- Ba2CuS3 [P-6]: PBE density of states N(E) averaged over approximately EF ± 0.2 eV 0.664 states/eV per atom, spin polarization near EF -39.63 %, highest spin magnetic moment among all atomic sites 0.328 μB